{"compound": "(101)-oriented alpha-cristobalite SiO2 with 4.9 Q3 Si-OH surface sites per nm²", "system": "band of the Si-O stretch of O bonded to Mo and Si (mixed with the Mo-O stretch of O bonded to Mo and Si; one mode per cell) at the reacting site after the step O-MoCl4* + NH3 → O-MoCl3(NH2)* + HCl (earlier: MoCl5 binds at O-H and loses Cl as HCl), 1.6 nm² cell", "method": "rev-vdW-DF2", "remark": "not checked against measurements; the product may have lower forms", "per-cell infrared absorption intensity for light polarized normal to the surface [km/mol]": 340}